Calculated properties

inverse perovskite TlCa3N (structure optimized with r2SCAN) was studied in GGA-PBEsol, where its Sharvin conductance per unit area through the (001) plane equals 0.334 ×10¹⁵ S/m², its Sharvin conductance per unit area through the (110) plane equals 0.422 ×10¹⁵ S/m² and its Sharvin conductance per unit area through the (111) plane equals 0.480 ×10¹⁵ S/m².
scandium iridium boride (ScIr3B) (Pm-3m) (structure optimized with r2SCAN) was studied in GGA-PBEsol, where its Sharvin conductance per unit area through the (001) plane equals 0.561 ×10¹⁵ S/m², its Sharvin conductance per unit area through the (110) plane equals 0.526 ×10¹⁵ S/m² and its Sharvin conductance per unit area through the (111) plane equals 0.540 ×10¹⁵ S/m².
Within HSE, intermetallic WPt2 (Immm) (r2SCAN-optimized geometry with lattice parameters a < b < c) is found to have a Sharvin conductance per unit area through the (001) plane of 0.442 ×10¹⁵ S/m², a Sharvin conductance per unit area through the (100) plane of 1.14 ×10¹⁵ S/m², a Sharvin conductance per unit area through the (010) plane of 0.738 ×10¹⁵ S/m², a Sharvin conductance per unit area through the (110) plane of 1.01 ×10¹⁵ S/m², a Sharvin conductance per unit area through the (101) plane of 1.09 ×10¹⁵ S/m² and a Sharvin conductance per unit area through the (011) plane of 0.686 ×10¹⁵ S/m².
Within r2SCAN with spin–orbit coupling, intermetallic SrIrIn4 (Pmma) (structure optimized with r2SCAN, axes chosen so that a > c > b) is found to have a Sharvin conductance per unit area through the (001) plane of 0.193 ×10¹⁵ S/m², a Sharvin conductance per unit area through the (100) plane of 0.173 ×10¹⁵ S/m², a Sharvin conductance per unit area through the (010) plane of 0.290 ×10¹⁵ S/m², a Sharvin conductance per unit area through the (110) plane of 0.279 ×10¹⁵ S/m², a Sharvin conductance per unit area through the (101) plane of 0.194 ×10¹⁵ S/m² and a Sharvin conductance per unit area through the (011) plane of 0.280 ×10¹⁵ S/m².
intermetallic BaPtIn2 (Cmcm) (r2SCAN-relaxed structure, a < c < b) was studied in r²SCAN, where its Sharvin conductance per unit area through the (111) plane equals 0.340 ×10¹⁵ S/m².
Within TASK, intermetallic Cd3In (Pm-3m) (remark: not checked against measurements; the lattice has imaginary phonons at 295 K in one or more functionals) is found to have a Sharvin conductance per unit area through the (001) plane of 0.881 ×10¹⁵ S/m², a Sharvin conductance per unit area through the (110) plane of 0.876 ×10¹⁵ S/m², a Sharvin conductance per unit area through the (111) plane of 0.865 ×10¹⁵ S/m² and a ballistic conductance per area, mean over all planes of 0.873 ×10¹⁵ S/m².
Within GGA-PBEsol, intermetallic YAuAl (Pnma) (geometry optimized at the r²SCAN level, axis convention b < a < c) is found to have a Sharvin conductance per unit area through the (001) plane of 0.319 ×10¹⁵ S/m², a Sharvin conductance per unit area through the (100) plane of 0.332 ×10¹⁵ S/m², a Sharvin conductance per unit area through the (010) plane of 0.550 ×10¹⁵ S/m², a Sharvin conductance per unit area through the (110) plane of 0.493 ×10¹⁵ S/m², a Sharvin conductance per unit area through the (101) plane of 0.332 ×10¹⁵ S/m² and a Sharvin conductance per unit area through the (011) plane of 0.514 ×10¹⁵ S/m².
Within r²SCAN, lutetium ruthenium boride (LuRuB4) (Pbam) (r²SCAN geometry, c < a < b setting) is found to have a Sharvin conductance per unit area through the (001) plane of 0.225 ×10¹⁵ S/m², a Sharvin conductance per unit area through the (100) plane of 0.269 ×10¹⁵ S/m², a Sharvin conductance per unit area through the (010) plane of 0.254 ×10¹⁵ S/m², a Sharvin conductance per unit area through the (110) plane of 0.270 ×10¹⁵ S/m², a Sharvin conductance per unit area through the (101) plane of 0.247 ×10¹⁵ S/m² and a Sharvin conductance per unit area through the (011) plane of 0.233 ×10¹⁵ S/m².
Within HSE, intermetallic Pd2Al (Pnma) (geometry optimized at the r²SCAN level, axis convention b < a < c) is found to have a Sharvin conductance per unit area through the (001) plane of 0.630 ×10¹⁵ S/m², a Sharvin conductance per unit area through the (100) plane of 0.448 ×10¹⁵ S/m², a Sharvin conductance per unit area through the (010) plane of 0.599 ×10¹⁵ S/m², a Sharvin conductance per unit area through the (110) plane of 0.559 ×10¹⁵ S/m², a Sharvin conductance per unit area through the (101) plane of 0.504 ×10¹⁵ S/m² and a Sharvin conductance per unit area through the (011) plane of 0.643 ×10¹⁵ S/m².
intermetallic Ba3Al5 (P63/mmc) (structure optimized with r2SCAN) was studied in LAK, where its Sharvin conductance per unit area through the (0001) plane equals 0.235 ×10¹⁵ S/m², its Sharvin conductance per unit area through the (10-10) plane equals 0.194 ×10¹⁵ S/m², its Sharvin conductance per unit area through the (11-20) plane equals 0.196 ×10¹⁵ S/m² and its Sharvin conductance per unit area through the (10-11) plane equals 0.212 ×10¹⁵ S/m².
Within GGA-PBEsol, rocksalt ScSe (Fm-3m) (structure optimized with r2SCAN) (remark: the lattice has imaginary phonons at 295 K in one or more functionals) is found to have a Sharvin conductance per unit area through the (001) plane of 0.707 ×10¹⁵ S/m², a Sharvin conductance per unit area through the (110) plane of 0.795 ×10¹⁵ S/m² and a Sharvin conductance per unit area through the (111) plane of 0.836 ×10¹⁵ S/m².
Within GGA-PBEsol, lutetium nickel germanide (LuNiGe3) (Cmmm) (r²SCAN geometry, c < a < b setting) is found to have a Sharvin conductance per unit area through the (001) plane of 0.449 ×10¹⁵ S/m², a Sharvin conductance per unit area through the (100) plane of 0.469 ×10¹⁵ S/m², a Sharvin conductance per unit area through the (010) plane of 0.216 ×10¹⁵ S/m², a Sharvin conductance per unit area through the (110) plane of 0.462 ×10¹⁵ S/m², a Sharvin conductance per unit area through the (101) plane of 0.432 ×10¹⁵ S/m² and a Sharvin conductance per unit area through the (011) plane of 0.443 ×10¹⁵ S/m².
Within HSE, tantalum aluminum carbide (Ta3Al2C) (P4132) (structure optimized with r2SCAN) is found to have a Sharvin conductance per unit area through the (001) plane of 0.219 ×10¹⁵ S/m², a Sharvin conductance per unit area through the (110) plane of 0.208 ×10¹⁵ S/m² and a Sharvin conductance per unit area through the (111) plane of 0.208 ×10¹⁵ S/m².
Within r2SCAN with spin–orbit coupling, titanium palladium germanide (TiPdGe) (Pnma) (geometry optimized at the r²SCAN level, axis convention b < a < c) (remark: its Fermi surface is small, so slight doping could change this greatly) is found to have a Sharvin conductance per unit area through the (111) plane of 0.0490 ×10¹⁵ S/m².
lanthanum nickel phosphide (LaNi5P3) (Cmcm) (r2SCAN-relaxed structure, a < c < b) was studied in r²SCAN, where its Sharvin conductance per unit area through the (001) plane equals 0.373 ×10¹⁵ S/m², its Sharvin conductance per unit area through the (100) plane equals 0.467 ×10¹⁵ S/m², its Sharvin conductance per unit area through the (010) plane equals 0.366 ×10¹⁵ S/m², its Sharvin conductance per unit area through the (110) plane equals 0.462 ×10¹⁵ S/m², its Sharvin conductance per unit area through the (101) plane equals 0.468 ×10¹⁵ S/m² and its Sharvin conductance per unit area through the (011) plane equals 0.393 ×10¹⁵ S/m².
Within HSE, rock-salt TiN (Fm-3m) (r2SCAN structure) is found to have a Sharvin conductance per unit area through the (001) plane of 1.14 ×10¹⁵ S/m², a Sharvin conductance per unit area through the (110) plane of 1.27 ×10¹⁵ S/m² and a Sharvin conductance per unit area through the (111) plane of 1.32 ×10¹⁵ S/m².